Simulation summary

[HSE06 hybrid DFT] Cd₃Mg₂STe₄ (space group Cm, monoclinic): cell volume per atom = 32.4 Å³ per atom
[vdW-DF3-opt1] Li₃MgRu₄Zn₄ (space group Cm, monoclinic): cell volume per atom = 13.3 Å³ per atom
[WC] In5CN4 (space group I4/m): density of states within about 0.2 eV of the Fermi energy = 0.468 states/eV per atom
[BEEF-vdW] Ni2RuAl4 (space group R3m): density of states within about 0.2 eV of the Fermi energy = 0.720 states/eV per atom